Crystal, System, Functional, Remark, d(Cl–Zr) [Å], Adsorbate–surface Cl–Si bond length [Å], z coordinate relative to the highest non-hydrogen atom of the slab without adsorbate [Å]
Si-terminated bare CoSi₂(111) surface (outermost trilayer Si-Co-Si), "Cl atom (in Cl3Zr; bonded to Zr, and to Si of the surface; one of 2 alike) of reacted ZrCl4 (split into Cl3Zr (on Co and Si) and Cl (on Co and Si)), θ = 0.91 nm⁻²", r²SCAN+rVV10, other products may be lower, 2.56, 2.30, 2.2